First-principles data

the gas-phase reaction In(allyl)Me2 → InMe2 + allyl was studied in PBE0-D3(BJ), where its shortest In–C bond distance to the departing ligand in the reactant equals 2.201 Å, its maximum In–C bond distance to the dissociating ligand in the undissociated reactant equals 3.384 Å, its total Mayer-Wiberg bond order to the leaving ligand equals 0.90, its relaxed bond stiffness (inverse compliance) of the bond being cleaved equals 157 N/m, its Q<sub>Bader</sub>(L), L = leaving ligand, reactant geometry equals -0.45 e and its electronic dissociation energy to unrelaxed fragments equals 252 kJ mol⁻¹.